Calculated properties

Within PBEsol + dilute-defect thermodynamics, Al3Lu intermetallic (Pm-3m, no. 221) (Al-rich by 0.2 at.%) (remark: the same calculation in r2SCAN missed its lab check on diffusion in compounds; a lower path may exist) is found to have an apparent activation energy for diffusion by the Lu vacancy mechanism at 300 °C, including vacancy formation and migration of 3.77 eV, an effective activation energy for diffusion via the Al antisite-vacancy pair at 300 °C (formation + migration) of 3.47 eV, a Q2V,eff at 300 °C (E_f,2V + Em,2V) of 3.74 eV and an Arrhenius activation energy of diffusion by Lu interstitials at 300 °C, including defect formation and migration of 5.52 eV.

Within r2SCAN + dilute-defect thermodynamics, the lutetium silicide LuSi (Cmcm, no. 63) (Lu-rich by 0.2 at.%) (remark: this method missed its lab check on diffusion in compounds) is found to have an apparent activation energy for a-axis diffusion by the Lu vacancy mechanism at 300 °C, vacancy formation plus migration of 6.11 eV, an Ea = E_f + Em for diffusion along [100] mediated by Lu antisite-vacancy pairs at 300 °C, effective value of 3.54 eV, a total effective diffusion barrier (formation + migration) for Lu_i along [100] at 300 °C of 5.94 eV and a total effective diffusion barrier (formation + migration) for Si_i along [100] at 300 °C of 6.59 eV.